{"formula": "thermal atomic layer deposition of Ir on Ir(111) from Ir(CH2CHCH2)3 and CH3OH, with Ir(CH2CHCH2)3 dosed first", "case": "doses: 10 Pa for 2 s then 100 Pa for 10 s, with 5 s purges", "xc": "a mean-field microkinetic model on r2SCAN+rVV10//rev-vdW-DF2 (worse than guessing on published processes)", "remark": "this model missed its lab check; the precursor already loosens a ligand as it lands; the model has no sink for the precursor's carbon, so any that stays limits growth; unlimited, CVD-like growth from an endless supply of gas, with solid C favoured", "net Ir growth per cycle at 300 °C [atoms/nm²]": 0.27}